DFT results

r²SCAN predicts that Se-for-anion substituted Pca21 Hf₀.₅Zr₀.₅O₂, 6.25% of the anion sites (0 GPa, Hf₁₆Zr₁₆O₆₀Se₄ quasirandom supercell, single configuration, single domain, 1-axis on the long axis, 3-axis on the polarization vector as defined from cubic fluorite) (remark: not checked against measurements) has a 33 component of the piezoelectric strain tensor d of 1.4 pm/V, a 31 component of the piezoelectric strain tensor d of -1.1 pm/V, a 32 component of the piezoelectric strain tensor d of -9.0 pm/V, a 15 component of the piezoelectric strain tensor d of -5.4 pm/V, a 24 component of the piezoelectric strain tensor d of 13.1 pm/V and a d33,f of a substrate-clamped film along the c axis of -2.65 pm/V. r²SCAN+rVV10 gives Er on Pb's site in B1 PbS a Bader charge on Er for defect charge state q = +1 of 1.96 e. r²SCAN on r²SCAN+rVV10 geometries gives a surface Hf atom (bonded to 6 O, and to F of the adsorbate; 1.3 Å below the adsorbate-free surface's top heavy atom) beside reacted CF2 (split into CF (on Hf and O) and F (on Hf)) on bare monoclinic-phase HfO₂ (-111) substrate (θ = 0.76 nm⁻²) (remark: other products may be lower) a Hf Bader charge (ground state) of 2.67 e and a Bader charge on Hf in the core-hole state, including the charge of the hole of 2.83 e. r²SCAN+rVV10 gives layered hexagonal (held flat) AlN with Zn on 16.7% of the cation sites and Si on 16.7% of the cation sites (clamped to the wurtzite phase's (0001) plane at -3% biaxial strain, one quasi-random Al32Zn8Si8N48 cell) a mean Bader charge on Al atoms of 2.51 e, a mean Bader charge on Zn atoms of 1.10 e, a mean Bader charge on Si atoms of 3.15 e and a mean Bader charge on N atoms of -2.38 e. r²SCAN with semicore states predicts that an O atom (bonded to 4 In at 2.09 to 2.25 Å) (the higher in coupling of 2 such) in a-In-Ga-O (cation ratio In:Ga = 3:1) (undefected host, quenched structure no. 8) (remark: such values missed their lab check; a learned potential made the glass) has a ¹⁷O quadrupolar coupling constant C_Q of -1.60 MHz. r²SCAN+rVV10 predicts that the band of the bend of SiH bonded to Ge and two Si (2 modes per cell) beside the reacting site before the step SiH4(g) → SiH3* + H* (at two bonded surface atoms (bare Ge and bare Ge)) on otherwise H-saturated Si(110) surface (1.3 nm² surface cell) has a harmonic wavenumber of the lowest mode in the band of 609 cm^-1 and a harmonic vibrational frequency of the band's highest mode of 639 cm^-1. ωB97M-V//ωB97X-D3(BJ) gives a ligand-exchange intermediate for WO₂Cl₂(g) + AlH(CH₃)₂(g) → WH(O)₂Cl(g) + Al(CH₃)₂Cl(g) (2S+1 = 1, both reactant-side and product-side bonds present) (remark: not checked against measurements) a relative enthalpy at 298 K (vs. separated reactants) of -105.2 kJ/mol. r²SCAN+rVV10 predicts that the band of the bend of CH bonded to two C and Ru (mixed with the wag of CH2 bonded to two C; the 3rd highest in wavenumber of 7 such; 2 modes per cell) at the reacting site after the step Ru(chd)(CO)3 → Ru(chd)(CO)2* + CO (chd = 1,3-cyclohexadiene) on β-phase Si₃N₄ (0001) surface with areal densities of 6.0 NH₂/nm² and 6.0 NH/nm² (1.5 nm² surface cell) (remark: not checked against measurements; the product may have lower forms) has a surface-normal component of the infrared intensity per cell of 0.4 km/mol. HISS predicts that Ge on Ti's site in anatase TiO2 [I41/amd] (net spin 1 μB at charge +1 and 0 μB at charge 0) (remark: the host also self-traps holes; such values missed their lab check) has an optical ionization energy (vertical) for hole detrapping from charge +1 of 2.88 eV. r²SCAN+rVV10 gives 6-layer MoS₂ in the AbA CaC AbA BcB CaC AbA stacking sequence (stacking sequence read from the bottom up, capital letters denote anions) (remark: not checked against measurements) a calculated energy band gap of 1.0 eV. harmonic transition-state theory on optB88-vdW//rev-vdW-DF2 predicts that the reaction Ir(C2H4)2(acac)* → Ir(C2H4)(acac)* + C2H4* on Ir(111) precovered with 5.0 C2H5 per nm² (1.61 nm² cell, acac: acetylacetonate) (remark: the same calculation in rev-vdW-DF2 missed its lab check on clean surfaces' barriers; any barrier to entering the layer is left out; DFT didn't follow the whole path; may be too fast, as any rise to the separated fragments isn't counted) has a log10 of the reactive sticking coefficient at 300 °C, neglecting site blocking by the layer of -12.9. rev-vdW-DF2//r²SCAN+rVV10 predicts that the ligand transfer F* + Zn(C2H5)2 → C2H5* + ZnF(C2H5), which hands C2H5 to a top Zr atom (originally bonded to 5 F and 3 O) on fluorinated (-111) surface of monoclinic ZrO₂ with 18.0 F atoms per nm² (1.33 nm² supercell) (remark: r2SCAN+rVV10 missed its lab check on barriers; the starting site has a lower form; the surface is metastable, as it has a lower form) has an activation barrier relative to the adsorbed state of 0.88 eV, a transition-state energy vs. reactants at infinite separation of 0.48 eV, a reverse barrier from the adsorbed products of 0.25 eV and a max_(i<j) (Ej − Ei) along the reaction path, including desorption of 1.39 eV. HSE06-D3(BJ)//r²SCAN+rVV10 gives the reaction SiH3* → SiH2* + H* (decomposition of an adsorbed fragment; the group's H moves to a surface P atom that is three or more bonds from its site, and its Si atom bonds to a surface In atom that is two bonds from its site) at two bonded surface atoms (In-SiH3 and P-H) on otherwise clean InP(110) surface (1.47 nm² supercell) (remark: not checked against measurements) a reaction energy (ΔE_rxn) of 0.61 eV and a reaction energy to the product, at the best site found of 0.29 eV. r²SCAN+rVV10 on rev-vdW-DF2 geometries gives an ordered monolayer of the phosphonic acid C18H39O3P (R-PO(OH)2 → RPO3H* + ½ H2, R = octadecyl) on bare W(110) (4.04 molecules per nm², 2 per cell) (remark: this kind of calculation missed its lab check; such changes were mostly too negative) a work function shift relative to the uncoated surface of -2.79 eV. HSE gives a V_Ge center in the near-interface region of SiO₂-on-Si₀.₇₅Ge₀.₂₅(110) with Si₀.₇₅Ge₀.₂₅ strained in plane to Si (6.8 Å deep in Si₀.₇₅Ge₀.₂₅ from interface 1, site coordinated by 1 Ge and 3 Si) (remark: one site in one model; one charge is only metastable; a nearby site is lower; a lower state of another sort isn't counted; not converged with the cell's size; this method missed its lab check) a vertical transition level relative to the valence band maximum of Si₀.₇₅Ge₀.₂₅, q = +1 → 0 of 0.06 eV, an E_rel (q: +1 → 0, after the vertical transition) of 0.36 eV and a configuration coordinate displacement ΔQ for the +1/0 transition of 9.8 amu^½ Å. r²SCAN+rVV10 gives HfS₂ (hafnium disulfide) [P-3m1] (1T, tension along [0001], other stresses relaxed) a gap between the layers (at 10% tensile strain) of 3.569 Å, a gap between the layers (at 12.5% tensile strain) of 3.717 Å and a gap between the layers (at 15% tensile strain) of 3.865 Å.